Computed values

Compound; Case; Theory; Remark; Excess normal force per unit width per face along the 7.13 Å cell edge (positive in tension) [N/m]; Half the slab's total excess 2D stress perpendicular to the 7.13 Å lattice vector (tensile positive) [N/m]; Unsigned excess shear stress τ per film face along the cell's 7.13 Å side [N/m]
free-standing (101) slab of tetragonal (P42/nmc) HfO2 with 5 cation layers; indexed on a 3.6 × 3.6 × 5.2 Å cell, with 4 × (O added as a peroxide) on each face per 45 Å² cell; r2SCAN+rVV10; "not checked against measurements; the film left that phase as it relaxed, and what it became depends on the search"; -2.15; 1.04; 2.13